First-principles data

ordered Ga0.5Al0.5As0.25Sb0.75 (010) surface (Cm), 4.3 Å film by r²SCAN => specific surface energy 0.51 J/m^2
As1 O6 Pb1 V1 (11-20) surface (P312), 7.5 Å film by HSE06 => mean distance to the closest neighbouring atom 1.776 Å, z_max − z_min of the slab's atomic positions 7.284 Å, shortest interatomic distance d_min 1.636 Å